Calculated properties

At the PBEsol level, ErNbMo4 (F-43m) shows a near-Fermi-level density of states (DOS, window half-width ≈ 0.2 eV) of 1.295 states/eV per atom, a spin polarization around the Fermi energy of -55.63 % and a largest local spin magnetic moment μ_spin of 2.685 μB. At the r²SCAN level, ThCr2B6 (No. 71) (-3% uniaxial strain along [001], other dimensions held) shows a near-Fermi-level density of states (DOS, window half-width ≈ 0.2 eV) of 0.312 states/eV per atom, a strain energy Es of 16.14 meV/atom and an applied uniaxial stress (σ > 0 for tension) of -18.85 GPa. At the LDA level, Ti2InN (P63/mmc) shows a near-Fermi-level density of states (DOS, window half-width ≈ 0.2 eV) of 0.556 states/eV per atom. At the vdW-DF-C09 level, FeB-type TiSi (No. 62) (+0.8% uniaxial strain along [001]) shows a near-Fermi-level density of states (DOS, window half-width ≈ 0.2 eV) of 0.300 states/eV per atom. At the PBEsol level, AuCuIn2Sn4 (No. 164) (-1.6% biaxial strain in the (10-10) plane) shows a near-Fermi-level density of states (DOS, window half-width ≈ 0.2 eV) of 0.362 states/eV per atom, a strain energy Es of 2.540 meV/atom and an average in-plane normal stress (+ tensile, − compressive) of -1.039 GPa. According to r²SCAN, W3Al5 (No. 47) (on the lattice of Ta3Al5) has a near-Fermi-level density of states (DOS, window half-width ≈ 0.2 eV) of 0.658 states/eV per atom. According to optB88-vdW, InPbAsI2 (No. 187) (on the lattice of YPbAsI2) (remark: doubtful) has a near-Fermi-level density of states (DOS, window half-width ≈ 0.2 eV) of 0.222 states/eV per atom. According to revPBE, FePtNi6 (P4/mmm) (+3.6% shear strain between [110] and [001]) has a near-Fermi-level density of states (DOS, window half-width ≈ 0.2 eV) of 1.176 states/eV per atom, a spin polarization around the Fermi energy of -65.45 % and a largest local spin magnetic moment μ_spin of 2.904 μB. At the PBEsol level, ZrTiSi2 (No. 26) (+2% uniaxial strain along [100]) shows a near-Fermi-level density of states (DOS, window half-width ≈ 0.2 eV) of 0.278 states/eV per atom. At the WC level, A15 V3Pb shows a near-Fermi-level density of states (DOS, window half-width ≈ 0.2 eV) of 1.528 states/eV per atom. At the PBEsol level, MnFe3 (No. 123) shows a near-Fermi-level density of states (DOS, window half-width ≈ 0.2 eV) of 1.033 states/eV per atom, an avg. Fermi velocity vF of 2.417 10⁵ m/s, a spin polarization around the Fermi energy of 42.35 % and a largest local spin magnetic moment μ_spin of 2.284 μB. At the PBE level, a 2D sheet of NbOSe shows a near-Fermi-level density of states (DOS, window half-width ≈ 0.2 eV) of 1.209 states/eV per atom.